formula & symmetry & method & nearest neighbours (Zn–Se) [Å] & nearest neighbours (Cd–Se) [Å] \\
\hline
monoclinic CdZn$_{2}$Se$_{3}$ & Cc, monoclinic & r²SCAN+rVV10 & 2.43 & 2.62 \\